When a surface O atom (bonded to Hf, and to Si of the adsorbate; accepting an H bond from O; level with the adsorbate-free surface's top heavy atom) beside the adsorbed product of the step O-Si(OEt)3* + H2O → O-Si(OH)(OEt)2* + EtOH (earlier: Si(OEt)4 binds at O-H and loses OEt as EtOH) on hydroxylated monoclinic HfO2(-111), with 2.3 terminal OH and 2.3 bridging OH per nm² (coverage 0.76 per nm²) is calculated with PBEsol ΔSCF on r2SCAN+rVV10 geometries (remark: its lab check passed, but had no case like this; the product may have lower forms), the BE(O 1s) relative to E<sub>vac</sub> of the surface prior to adsorption (single-line experimental calibration) is 535.37 eV and the O 1s binding energy shift relative to the substrate peak is 0.02 eV.